{"formula": "the aqueous equilibrium [Co(C2H3N3)(H2O)5]³⁺ + C2H3N3 ⇌ [Co(C2H3N3)2(H2O)4]³⁺ + H2O", "case": "ligand, in any protonation state: 1,2,4-triazole", "xc": "LC-ωPBE-D3(BJ)/SMD//B3LYP-D4 with no outer waters", "remark": "the same calculation in ωB97M-V/SMD missed its lab check; the method's mean absolute error on like measurements is 10.4 log units", "common logarithm of the equilibrium binding constant at 25 °C": 10.0}
{"formula": "the aqueous equilibrium [Mn(H2O)6]³⁺ + C3H2O4²⁻ ⇌ [Mn(C3H2O4)(H2O)4]⁺ + 2 H2O", "case": "ligand, in any protonation state: malonate", "xc": "PBE0-D3(BJ)/SMD//B3LYP-D4 with no outer waters", "remark": "the same calculation in ωB97M-V/SMD missed its lab check; the method's mean absolute error on like measurements is 10.0 log units", "common logarithm of the equilibrium binding constant at 25 °C": 34.6}
{"formula": "ligand exchange reaction [Mo(H2O)6]³⁺ + C2H3O2⁻ → [Mo(C2H3O2)(H2O)5]²⁺ + H2O in water", "case": "ligand, in any protonation state: acetate", "xc": "PBE0-D3(BJ)/SMD//B3LYP-D4 with 12 explicit outer waters", "remark": "the same calculation in ωB97M-V/SMD missed its lab check; the method's mean absolute error on like measurements is 3.3 log units", "common logarithm of the equilibrium binding constant at 25 °C": 8.1}
{"formula": "conversion of [Ge(H2O)4]²⁺ to dissolved [Ge(H2PO4)(OH)(H2O)] in water with uptake of one HPO4²⁻ and loss of 2 H2O", "case": "ligand, in any protonation state: phosphate", "xc": "PBE0-D3(BJ)/SMD//B3LYP-D4 with 12 explicit outer waters", "remark": "the same calculation in ωB97M-V/SMD missed its lab check; the method's mean absolute error on like measurements is 3.3 log units", "common logarithm of the equilibrium binding constant at 25 °C": 10.9}
{"formula": "ligand exchange reaction [Co(H2O)6]³⁺ + C3H3N2⁻ → [Co(C3H4N2)(OH)(H2O)4]²⁺ + H2O in water", "case": "ligand, in any protonation state: imidazole", "xc": "PBE0-D3(BJ)/SMD//B3LYP-D4 with 12 explicit outer waters", "remark": "the same calculation in ωB97M-V/SMD missed its lab check; the method's mean absolute error on like measurements is 3.3 log units", "common logarithm of the equilibrium binding constant at 25 °C": 22.5}
{"formula": "the aqueous equilibrium [Ce(C2O4)(H2O)7]⁺ + C2O4²⁻ ⇌ [Ce(C2O4)2(H2O)4]⁻ + 3 H2O", "case": "ligand, in any protonation state: oxalate", "xc": "LC-ωPBE-D3(BJ)/SMD//B3LYP-D4 with no outer waters", "remark": "the same calculation in ωB97M-V/SMD missed its lab check; the method's mean absolute error on like measurements is 10.4 log units", "common logarithm of the equilibrium binding constant at 25 °C": 11.7}
{"formula": "the aqueous equilibrium [Ru(CH2N5)(H2O)5]⁺ + CH2N5⁻ ⇌ [Ru(CH2N5)2(H2O)4] + H2O", "case": "ligand, in any protonation state: 5-aminotetrazolate", "xc": "ωB97M-V/SMD//B3LYP-D4 with no outer waters", "remark": "this method missed its lab check; the method's mean absolute error on like measurements is 9.3 log units", "common logarithm of the equilibrium binding constant at 25 °C": 10.8, "standard-state reaction Gibbs free energy (25 °C) [kJ/mol]": -61.6}
{"formula": "complexation equilibrium [Mn(C6H4O2)(H2O)4](aq) + C6H4O2²⁻(aq) ⇌ [Mn(C6H4O2)2(H2O)]²⁻(aq) + 3 H2O", "case": "ligand, in any protonation state: catecholate", "xc": "r2SCAN-D4/SMD//B3LYP-D4 with no outer waters", "remark": "the same calculation in ωB97M-V/SMD missed its lab check; the method's mean absolute error on like measurements is 10.1 log units", "common logarithm of the equilibrium binding constant at 25 °C": 16.3}
{"formula": "complexation equilibrium [Pt(C2O4)(H2O)2](aq) + C2O4²⁻(aq) ⇌ [Pt(C2O4)2]²⁻(aq) + 2 H2O", "case": "ligand, in any protonation state: oxalate", "xc": "ωB97M-V/SMD//B3LYP-D4 with 12 explicit outer waters", "remark": "this method missed its lab check; the method's mean absolute error on like measurements is 2.5 log units", "common logarithm of the equilibrium binding constant at 25 °C": 4.9, "standard-state reaction Gibbs free energy (25 °C) [kJ/mol]": -28.0}
{"formula": "binding of the C6H12NO4⁻ anion to [Zn(H2O)6]²⁺ yielding [Zn(C6H12NO4)(H2O)2]⁺ + 4 H2O in water", "case": "ligand, in any protonation state: bicinate", "xc": "ωB97M-V/SMD//B3LYP-D4 with no outer waters", "remark": "this method missed its lab check; the method's mean absolute error on like measurements is 9.3 log units", "common logarithm of the equilibrium binding constant at 25 °C": 17.4, "standard-state reaction Gibbs free energy (25 °C) [kJ/mol]": -99.1}
{"formula": "the aqueous equilibrium [Pd(C2H3N3)(H2O)3]²⁺ + C2H3N3 ⇌ [Pd(C2H3N3)2(H2O)2]²⁺ + H2O", "case": "ligand, in any protonation state: 1,2,4-triazole", "xc": "DLPNO-CCSD(T)/CBS//B3LYP-D4 plus ωB97M-V/SMD solvation with no outer waters", "remark": "the same calculation in ωB97M-V/SMD missed its lab check; the method's mean absolute error on like measurements is 9.5 log units", "common logarithm of the equilibrium binding constant at 25 °C": 9.3}
{"formula": "formation of [Ce(C6H12NO4)(H2O)4]²⁺ and 4 H2O from [Ce(H2O)8]³⁺ and C6H12NO4⁻ in aqueous solution", "case": "ligand, in any protonation state: bicinate", "xc": "ωB97M-V/SMD//B3LYP-D4 with 12 explicit outer waters", "remark": "this method missed its lab check; the method's mean absolute error on like measurements is 2.5 log units", "common logarithm of the equilibrium binding constant at 25 °C": 8.4, "standard-state reaction Gibbs free energy (25 °C) [kJ/mol]": -48.2}
{"formula": "ligand exchange reaction [Ce(H2O)8]³⁺ + C6H8N3O2⁻ → [Ce(C6H8N3O2)(H2O)7]²⁺ + H2O in water", "case": "ligand, in any protonation state: L-histidinate", "xc": "ωB97M-V/SMD//B3LYP-D4 with no outer waters", "remark": "this method missed its lab check; the method's mean absolute error on like measurements is 9.3 log units", "common logarithm of the equilibrium binding constant at 25 °C": 9.8, "standard-state reaction Gibbs free energy (25 °C) [kJ/mol]": -56.1}
{"formula": "aqueous-phase ligand exchange [Ag(C3H4N2)(OH)] + C3H3N2⁻ ⇌ [Ag(C3H3N2)2]⁻ + H2O", "case": "ligand, in any protonation state: pyrazole", "xc": "ωB97M-V/SMD//B3LYP-D4 with no outer waters", "remark": "this method missed its lab check; the method's mean absolute error on like measurements is 9.3 log units", "common logarithm of the equilibrium binding constant at 25 °C": 9.9, "standard-state reaction Gibbs free energy (25 °C) [kJ/mol]": -56.5}
{"formula": "aqueous complexation reaction [Co(NH2OH)2(H2O)4]2+ + NH2OH = [Co(NH2OH)3(H2O)3]2+ + H2O", "case": "ligand, in any protonation state: hydroxylamine", "xc": "PBE0-D3(BJ)/SMD//B3LYP-D4 with 12 explicit outer waters", "remark": "the same calculation in ωB97M-V/SMD missed its lab check; the method's mean absolute error on like measurements is 3.3 log units", "common logarithm of the equilibrium binding constant at 25 °C": 2.7}
{"formula": "displacement of H2O from [Rh(NH3)2(H2O)4]³⁺ by NH3 to form [Rh(NH3)3(H2O)3]³⁺ in aqueous solution", "xc": "ωB97M-V/SMD//B3LYP-D4 with 12 explicit outer waters", "remark": "this method missed its lab check; the method's mean absolute error on like measurements is 2.5 log units", "common logarithm of the equilibrium binding constant at 25 °C": 8.5, "standard-state reaction Gibbs free energy (25 °C) [kJ/mol]": -48.3}
{"formula": "ligand exchange reaction [Rh(H2O)6]³⁺ + C3H3N2⁻ → [Rh(C3H4N2)(OH)(H2O)4]²⁺ + H2O in water", "case": "ligand, in any protonation state: pyrazole", "xc": "r2SCAN-D4/SMD//B3LYP-D4 with no outer waters", "remark": "the same calculation in ωB97M-V/SMD missed its lab check; the method's mean absolute error on like measurements is 10.1 log units", "common logarithm of the equilibrium binding constant at 25 °C": 36.6}
{"formula": "complex-formation step [Cd(H3SiO4)(H2O)5]⁺ + H3SiO4⁻ → [Cd(H3SiO4)2(H2O)4] + H2O in aqueous medium", "case": "ligand, in any protonation state: silicate", "xc": "PBE0-D3(BJ)/SMD//B3LYP-D4 with 12 explicit outer waters", "remark": "the same calculation in ωB97M-V/SMD missed its lab check; the method's mean absolute error on like measurements is 3.3 log units", "common logarithm of the equilibrium binding constant at 25 °C": 2.7}
{"formula": "aqueous complexation reaction [Mn(H2O)6]³⁺ + SO4²⁻ = [Mn(SO4)(H2O)5]⁺ + H2O", "case": "ligand, in any protonation state: sulfate", "xc": "ωB97M-V/C-PCM//B3LYP-D4 with no outer waters", "remark": "the same calculation in ωB97M-V/SMD missed its lab check", "common logarithm of the equilibrium binding constant at 25 °C": 35.7}
{"formula": "the aqueous equilibrium [Ga(H2O)6]³⁺ + C10H8N2 ⇌ [Ga(C10H8N2)(H2O)4]³⁺ + 2 H2O", "case": "ligand, in any protonation state: 2,2′-bipyridine", "xc": "r2SCAN-D4/SMD//B3LYP-D4 with 12 explicit outer waters", "remark": "the same calculation in ωB97M-V/SMD missed its lab check; the method's mean absolute error on like measurements is 2.9 log units", "common logarithm of the equilibrium binding constant at 25 °C": 8.0}
{"formula": "[Cr(H2PO4)(H2O)5]²⁺ + H2PO4⁻ = [Cr(H2PO4)2(H2O)4]⁺ + H2O (aqueous)", "case": "ligand, in any protonation state: phosphate", "xc": "ωB97M-V/SMD//B3LYP-D4 with 12 explicit outer waters", "remark": "this method missed its lab check; the method's mean absolute error on like measurements is 2.5 log units", "common logarithm of the equilibrium binding constant at 25 °C": 2.1, "standard-state reaction Gibbs free energy (25 °C) [kJ/mol]": -12.3}
{"formula": "aqueous reaction of [Ag(C3H4N2)(H2O)2]⁺ with C3H4N2 to form [Ag(C3H4N2)2]⁺ and 2 H2O", "case": "ligand, in any protonation state: imidazole", "xc": "PBE0-D3(BJ)/SMD//B3LYP-D4 with no outer waters", "remark": "the same calculation in ωB97M-V/SMD missed its lab check; the method's mean absolute error on like measurements is 10.0 log units", "common logarithm of the equilibrium binding constant at 25 °C": 7.8}
{"formula": "aqueous complexation reaction [Sn(C2H8NO)(OH)(H2O)2]2+ + C2H7NO = [Sn(C2H8NO)2(OH)2]2+ + H2O", "case": "ligand, in any protonation state: ethanolamine", "xc": "r2SCAN-D4/SMD//B3LYP-D4 with 12 explicit outer waters", "remark": "the same calculation in ωB97M-V/SMD missed its lab check; the method's mean absolute error on like measurements is 2.9 log units", "common logarithm of the equilibrium binding constant at 25 °C": 1.5}
{"formula": "the aqueous equilibrium [Ag(C2H2N3)(H2O)] + C2H2N3⁻ ⇌ [Ag(C2H2N3)2]⁻ + H2O", "case": "ligand, in any protonation state: 1,2,4-triazole", "xc": "r2SCAN-D4/SMD//B3LYP-D4 with no outer waters", "remark": "the same calculation in ωB97M-V/SMD missed its lab check; the method's mean absolute error on like measurements is 10.1 log units", "common logarithm of the equilibrium binding constant at 25 °C": 11.2}